As measured, MgO2 (Pa-3) has a density of 3.3 g/cm³ and a cohesive energy of 303.6 kcal/mol, or 4.388 eV per atom (single crystal, atomization enthalpy at 298.15 K). DFT (r2SCAN) predicts that cubic MgO2 has a volumetric mass density of 3.31 g/cm^3, a signed distance to the hull of all other phases (positive above) of 121 meV per atom and an E_coh per atom of 4.33 eV/atom. band alignment (HSE06, as a correction to r2SCAN+rVV10) predicts that the (11-20) surface of rhombohedral MgGa2GeO6 (space group R3, No. 146) (against: GaAs) has an E_CBM − E_CBM(GaAs) at the HSE06 level of -0.41 eV, a HSE06 hole injection barrier from GaAs of 3.86 eV and a barrier height min(Φe, Φh) from GaAs at the HSE06 level of -0.41 eV.